formula & case & theory & remark & result \\
\hline
gas-phase ion-pair formation e⁻ + SnMe3(SiH3) → SnMe3⁺ + SiH3⁻ + e⁻ & - & CCSD(T)//ωB97X-D3(BJ) & not checked against measurements & thermochemical threshold energy at 0 K 7.87 eV \\
freestanding (100)-oriented rutile TiO$_2$ (P42/mnm) film 6 cation layers thick & 2×2 cell, with 3 × (O replaced by 2 F) on each face per 54 Å² cell & PBEsol on r2SCAN+rVV10 geometries & not checked against measurements; these methods wrongly put other TiO2 phases below rutile & energy relative to the bulk rutile (P42/mnm) phase and free HF and H2O at 0 K -106.4 meV per cation \\
C11b MoSi$_2$(110) homojunction with an interfacial oxygen coverage of 28.2 atoms/nm² & stack order bottom → top, close-packed rows ∥ & PBEsol & the same calculation in r2SCAN missed its lab check; an idealized interface; the parted faces rebuild; a lower structure may exist & work of separation (at the weakest cut) 0.99 J/m² \\
cubic diamond (C) & substitutional Mo, neutral defect with 2 unpaired electrons, concentration 1 × 10²⁰ cm⁻³ & PBEsol (partly with r2SCAN force constants) + T-matrix and Boltzmann transport & the same calculation in r2SCAN missed its lab check; leaves out scattering by the defect's spin or reorientation; from a small supercell, whose images affect the defect strongly & mean phonon-defect scattering rate from the mass change alone (4 THz) 3.6 ns⁻¹; mean phonon-defect scattering rate from the mass change alone (6 THz) 45 ns⁻¹; mean phonon-defect scattering rate from the mass change alone (8 THz) 660 ns⁻¹; mean phonon-defect scattering rate from the mass change alone (12 THz) 130 ns⁻¹; mean phonon-defect scattering rate from the mass change alone (16 THz) 63 ns⁻¹; mean phonon-defect scattering rate from the mass change alone (24 THz) 79 ns⁻¹ \\